Simulation summary

compound  symmetry  method  remark  highest zone-center phonon frequency [cm⁻¹]
HgCa₄Te₄S  Immm  PET-MAD-S 1.6 (machine-learned potential)  without LO-TO splitting  244
C₆H₁₄N₄O₄Te₂  P1̄  r2SCAN+D3(BJ)  without LO-TO splitting  3547
BaCa2NP  P4/mmm  SevenNet-l3i5 (machine-learned potential)  without LO-TO splitting  332
Al₄Ga₄Sb₅As₃  P3m1  PET-OMat-S (machine-learned potential)  without LO-TO splitting  339
VMn3Pd12  P4/mmm  SevenNet-0 (machine-learned potential)  without LO-TO splitting  176
Cu₂SrS₂  I4/mmm  optB88-vdW  without LO-TO splitting  296
ULi₆O₆  R3̄m  r2SCAN+D4  without LO-TO splitting  723
Al₃Co₂Cu  I4/mmm  EAM (force field)  without LO-TO splitting  331
IrMoNb₂  Fm3̄m  PBEsol  without LO-TO splitting  217
SnHg2F6  P-62m  SevenNet-0 (machine-learned potential)  without LO-TO splitting  496
Pd9CoSn2  P4/mmm  SevenNet-0 (machine-learned potential)  without LO-TO splitting  181
Mn3Fe2Ni2  R3m  SevenNet-l3i5 (machine-learned potential)  without LO-TO splitting  374